According to r2SCAN+U shifted to the HSE06 gap, Ba3CeNi2O8 (P-3m1) has a refractive index at long wavelengths of 2.09, an electronic permittivity of 4.35, a refractive index at 589 nm of 2.19, a birefringence at long wavelengths of 0.209, a birefringence at 589 nm of 0.252 and a Abbe number of 13.

According to r2SCAN+rVV10 shifted to the HSE06 gap, RaSe3 (P-421m) has a refractive index at long wavelengths of 2.61, an electronic permittivity of 6.82, a refractive index at 589 nm of 2.92, a birefringence at long wavelengths of 0.085, a birefringence at 589 nm of 0.168 and an onset of direct absorption at 1 per μm of 2.13 eV.

According to r2SCAN shifted to the HSE06 gap, Rb3TlBe2F8 (P-3m1) has a refractive index at long wavelengths of 1.49, an electronic permittivity of 2.21, a refractive index at 589 nm of 1.50, a birefringence at long wavelengths of 0.002, a birefringence at 589 nm of 0.000 and a Abbe number of 53.

At the r2SCAN+rVV10 shifted to the HSE06 gap level, C10H16BrN2S4Sb (P-1) shows a refractive index at long wavelengths of 1.98, an electronic permittivity of 3.93, a refractive index at 589 nm of 2.07, a birefringence at long wavelengths of 0.180, a birefringence at 589 nm of 0.217 and a Abbe number of 15.

According to r2SCAN+rVV10 shifted to the HSE06 gap, InGa2NpCl6 (R3) has a refractive index at long wavelengths of 1.98, an electronic permittivity of 3.93, a refractive index at 589 nm of 2.05, a birefringence at long wavelengths of 0.045, a birefringence at 589 nm of 0.063 and a Abbe number of 21.

According to r2SCAN+U shifted to the HSE06 gap, BaCoCm2O5 (Immm) has a refractive index at long wavelengths of 2.16, an electronic permittivity of 4.66, a refractive index at 589 nm of 2.22, a birefringence at long wavelengths of 0.035, a birefringence at 589 nm of 0.044 and a Abbe number of 24.

According to r2SCAN+rVV10 shifted to the HSE06 gap, HgIn2Te2Se2 (P1) has a refractive index at long wavelengths of 2.94, an electronic permittivity of 8.62, a refractive index at 589 nm of 3.42, a birefringence at long wavelengths of 0.153, a birefringence at 589 nm of 0.274 and an onset of direct absorption at 1 per μm of 1.36 eV.

At the r2SCAN+rVV10 shifted to the HSE06 gap level, C8H8ClNO (Cc) shows a refractive index at long wavelengths of 1.76, an electronic permittivity of 3.09, a refractive index at 589 nm of 1.80, a birefringence at long wavelengths of 0.227, a birefringence at 589 nm of 0.251 and a Abbe number of 22.